DFT-r2SCAN predicts that H interstitial in an amorphous In-W mixed oxide (In:W = 5:1 by moles of metal) (165-atom sample no. 4) (remark: a learned potential made the glass; the activation energy is too high, to judge by measurements on In-Ga-Zn oxides) has a long-range diffusion barrier relative to the most stable site, q = +1 of 1.29 eV.

r2SCAN ΔSCF gives B_Mg–N_O in rock-salt magnesia (charge 0, atom: B with 1 N at 1.41 Å, 2 O at 1.47 Å and 3 Mg at 2.35 to 2.45 Å, part of the defect) (remark: such values missed their lab check, which had only other elements) a B 1s core-level shift with respect to B_Mg in the +1 charge state of -1.98 eV, an initial-state contribution to the B 1s core-level shift relative to substitutional B on the Mg site in charge state +1 of -1.63 eV and a core-hole screening contribution to the B 1s binding-energy shift with respect to substitutional B_Mg with charge +1 of -0.35 eV.

r2SCAN+rVV10 predicts that NaTaO3 with the perovskite structure ((111) film at +2% biaxial strain, space group P21/c, pseudocubic axes a ≤ b ≤ c) (remark: this method missed its lab check; its force constants are noisier than usual; r2SCAN+rVV10 missed a lab check of how strain shifts anatase's soft mode; the soft mode is very sensitive to the pseudopotentials) has an ω_soft (E ∥ a) of 74 cm⁻¹, a soft TO mode frequency for E ∥ b of 74 cm⁻¹, a frequency of the c-polarised soft phonon of 54 cm⁻¹, a soft-mode fraction of the ionic dielectric constant along a of 0.51, a ratio of the soft-mode dielectric strength to the ionic permittivity along b of 0.51 and a c-axis soft-mode contribution normalized to the c-axis ionic dielectric constant of 0.32.

optB88-vdW//rev-vdW-DF2 predicts that cyclo[C(CH2CH3)(SiI)CHCHCHCH] adsorbed on Ni/Si-terminated NiSi(010) (axes b < a < c) (remark: the same calculation in rev-vdW-DF2 missed its lab check; some starts fell apart, so it may be short-lived) has a ΔE_f [CH4(g)/SiH4(g)/HI(g)/H2(g) reference] of 3.78 eV.

r2SCAN+rVV10 predicts that a single Ge adatom on uncoated TaC(100) (remark: this method missed its lab check on barriers) has an E_d (hopping, easiest direction) of 0.567 eV.

HSE06 on r2SCAN geometries gives an O atom (bonded to 1 Ga and 3 Zn at 1.83 to 2.22 Å) in amorphous In-Ga-Zn-O (In:Ga:Zn = 1:3:6) (defect-free, quenched sample 8) (remark: such values missed their lab check; a learned potential made the glass) a C_Q (e²qQ/h) of ¹⁷O of 3.42 MHz.

DFT-r2SCAN gives cleavage on the (100) plane of Rh2Si [Pnma] (Co2Si-type structure, axes b < a < c) (remark: this method missed its lab check; leaves out plastic flow and lattice trapping) a mode I critical stress intensity factor from the Griffith criterion, minimized over crack-front directions of 0.88 MPa m^0.5 and a highest mode-I Griffith critical stress intensity K_G among all crack-front directions of 1.02 MPa m^0.5.

DD-PBE0 on HSE06 geometries predicts that C_O–S_O in monoclinic hafnia (charge +1, spin 1/2, on the O site with 3 Hf at a mean 2.08 Å and the O site with 3 Hf at a mean 2.08 Å, about C1 symmetry, nucleus: Hf with 6 O at 2.04 to 2.23 Å and 1 C at 2.37 Å, 2.37 Å from the atom with the most spin) has a Voronoi spin population of the atom of 0.043 electrons.